DFT results

PH3 on α-cristobalite SiO2(101) with 4.9 single silanols per nm², coverage 0.61 per nm², intact
functional: r2SCAN+rVV10
minimum non-bonding separation of adsorbate P from surface H: 2.43 Å
largest Δd(P-H) on adsorption: -0.005 Å

reaction Mo(NH)(OH)Cl2* → Mo(OH)Cl2* + NH* on β-Mo2N(001)
functional: non-spin-polarized r2SCAN+rVV10//rev-vdW-DF2 in VASP
remark: the same calculation in rev-vdW-DF2 missed its lab check; these minima needn't be the lowest
forward activation energy from the local minimum immediately preceding the transition state: 1.436 eV
reverse barrier from the local minimum just after the transition state: 1.051 eV

elementary step SiH2CH3* + * → SiHCH3* + H* on Ru(0001)
functional: harmonic transition-state theory on RPBE//rev-vdW-DF2
remark: a bond is so stretched that an adsorbate may be little more than its pieces
log10 of the forward rate constant in s⁻¹ at 200 °C: 11.5
log10 of the forward rate constant in s⁻¹ at 300 °C: 11.7
log10 of the forward rate constant in s⁻¹ at 400 °C: 11.9
common logarithm of the rate constant of the back reaction in s⁻¹ per site, at 300 °C and unit coverages: 10.9

(1 1 0) anti-phase boundary with a 1/2[1 -1 1] shift in CsCl-structured ScAl
functional: PBEsol + Landauer transport
remark: the same calculation in r2SCAN missed its lab check on pure metals' clean boundaries
resistance-area product: 4.09 fΩ m²
average electron reflection coefficient: 61.1 %
Landauer conductance per unit area: 0.1495 ×10¹⁵ S/m²